Calculated properties

When lanthanum-doped Hf0.75Zr0.25O2, antipolar orthorhombic phase (Pbca), 12.5% of cation sites doped, 3.12% of oxygen sites vacant as compensation (fully relaxed Hf21Zr7La4O62 supercell, one special quasi-random structure) is calculated with r²SCAN+rVV10, the effective coordination number of O is 3.2 and the mean bond length of O is 2.143 Å.
When monoclinic (P21/c) Hf0.5Zr0.5O2 with Al on 6.25% of cation sites and Cl on 3.12% of anion sites (fully relaxed Hf15Zr15Al2O62Cl2 supercell, one special quasi-random structure) is calculated with r²SCAN+rVV10, the effective coordination number of O is 3.3, the mean bond length of O is 2.115 Å, the effective coordination number of Cl is 2.8 and the mean bond length of Cl is 2.392 Å.